At the r²SCAN level, monoclinic LiSr2AtO6 (space group C2/m) shows a volume of 13.3 Å³ per atom. According to r2SCAN+rVV10, triclinic C8H11N3O4Zn (space group P-1) has an electrons per atom (filled shells, Zn 3d) of 10, a band centre from the valence band top (filled shells, Zn 3d) of -4.50 eV, an electrons per atom (filled shells, C 2p) of 2.5, a band centre from the valence band top (filled shells, C 2p) of -5.18 eV, an electrons per atom (filled shells, O 2p) of 4.8 and a band centre from the valence band top (filled shells, O 2p) of -3.46 eV. At the r²SCAN level, hexagonal NaPuO2(CO3) (space group P6_3/mmc) shows a net moment of 0.00 μB per atom. According to r2SCAN+U, monoclinic PuTa2O7 (space group C2/m) has a site moments (Pu) of 3.67 μB. According to r²SCAN, triclinic Na4CuMo3O12 (space group P-1) has an electron density of states mass of 15 m_e, an effective density of conduction states at 300 K of 1.5e+21 per cm³, a distance to the next conduction band of its spin of 0.09 eV, a hole density of states mass of 14 m_e, an effective density of valence states at 300 K of 1.4e+21 per cm³ and a distance to the next valence band of its spin of 0.11 eV. According to r2SCAN shifted to the HSE06 gap, CsKCl2F2 (space group I4mm) has a theoretical onset above band gap of 0.11 eV, an onset of direct absorption at 10 per μm of 4.90 eV, a direct absorption at 589 nm of 0.00 per μm and an efficiency of an ideal solar cell 0.5 μm thick by direct absorption of 0.0 %. According to r2SCAN+U, rhombohedral YbCrF6 (space group R-3) has a site moments (Yb) of -0.95 μB and a site moments (Cr) of 2.40 μB. According to r2SCAN+U, triclinic NiW3(PO4)6 (space group P1) has a theoretical least direct gap slope with log volume of -0.07 eV, a log moment slope with log volume of 0.08 and a hydrostatic bulk modulus of 58.6 GPa. According to r2SCAN+U, cubic Ba2PuZrO6 (space group Fm-3m) has an electrons per atom (filled shells, Ba 5p) of 5.9, a band centre from the valence band top (filled shells, Ba 5p) of -12.19 eV, an electrons per atom (filled shells, Pu 6d) of 1.5, a band centre from the valence band top (filled shells, Pu 6d) of -3.52 eV, an electrons per atom (filled shells, Pu 5f) of 4.8 and a band centre from the valence band top (filled shells, Pu 5f) of -1.16 eV. According to r²SCAN, hexagonal Zr3Al3Si2 (space group P-62m) has a states at the Fermi level of 0.48 per eV per atom. According to r2SCAN shifted to the HSE06 gap, tetragonal K2AgAuF6 (space group I4/mmm) has a refractive index at 589 nm (across c) of 0.77 and a refractive index at 589 nm (along c) of 1.75. At the r²SCAN level, monoclinic Pd6Ag3Ge (space group P2_1/m) shows a volume of 15.7 Å³ per atom. According to r2SCAN+rVV10 shifted to the HSE06 gap, Cs2LaYSe4 (space group P2/m) has a theoretical onset above band gap of 0.37 eV, an onset of direct absorption at 10 per μm of 3.36 eV, a direct absorption at 589 nm of 0.00 per μm and an efficiency of an ideal solar cell 0.5 μm thick by direct absorption of 3.3 %. According to r2SCAN+U, rhombohedral MnZr4(PO4)6 (space group R-3) has an elastic constant (C15) of -1.4 GPa. According to r²SCAN, orthorhombic ScPd6Ge (space group Amm2) has an interband ε2 (0.5 eV) of 67, an interband ε2 (0.75 eV) of 43, an interband ε2 (1 eV) of 37, an interband ε2 (1.25 eV) of 39, an interband ε2 (1.5 eV) of 32 and an interband ε2 (2 eV) of 21. At the r²SCAN level, monoclinic Sc4FeBi (space group C2/c) shows a mean spins within spheres (Fe) of 1.93 μB. At the r2SCAN+rVV10 shifted to the HSE06 gap level, rhombohedral ordered Ba0.5Ca0.5Se (space group R-3m) shows an onset of direct absorption at 1 per μm of 3.31 eV, a theoretical onset above band gap of 0.61 eV, an onset of direct absorption at 10 per μm of 3.48 eV, a direct absorption at 589 nm of 0.00 per μm and an efficiency of an ideal solar cell 0.5 μm thick by direct absorption of 1.7 %. At the r2SCAN+U+rVV10 level, trigonal RbCaMn2Br8 (space group P-3) shows a mean Bader basin volume (Rb) of 31.9 Å³, a mean Bader basin volume (Ca) of 13.6 Å³, a mean Bader basin volume (Mn) of 14.4 Å³ and a mean Bader basin volume (Br) of 39.3 Å³. At the r²SCAN level, tetragonal CrRhPt2 (space group P4/mmm) shows a states at the Fermi level per eV per atom of its element (Cr 3d) of 1.18, a states at the Fermi level per eV per atom of its element (Rh 4d) of 1.31 and a states at the Fermi level per eV per atom of its element (Pt 5d) of 0.90. According to r²SCAN, Rb3IrF7 (space group Cm) has a volume of 18.9 Å³ per atom. According to r²SCAN, cubic Ce6Pd6P17 (space group I-43m) has a magnetisation of 0.13 T and a spin polarisation at Fermi level of 19 %. At the r2SCAN+rVV10 level, tetragonal CsEuBrCl2 (space group P4/mbm) shows a net moment of 1.40 μB per atom. At the r²SCAN level, tetragonal LaAu4GaAl8 (space group I4/mmm) shows a colour CIELAB (L*) of 71, a colour CIELAB (a*) of 1, a colour CIELAB (b*) of -4 and a colour CIELAB (C*) of 4. At the r²SCAN level, orthorhombic Y5IrIn2 (space group Pnma) shows a volume of 27.3 Å³ per atom.